According to OFR2, Rh2CrSn (I4/mmm) has an E_form of -0.33 eV/atom.
According to DFT-r2SCAN, Mg2BN2Br (C2/c) has a crystal density of 3.00 g/cc, an E_hull (compound itself excluded from the hull) of 6 meV atom⁻¹ and an E_coh per atom of 4.69 eV/atom. Experiment gives Mg2BN2Br (monoclinic) a density of 3.004 g/cm³ (powder, X-ray density).
According to DFT-r2SCAN, a Lu3AlO6(21-31) slab (R-3) has an ionization potential of 5.41 eV.
According to r²SCAN+U, MgTi3O6 (R-3) has a bulk modulus K of 154 GPa.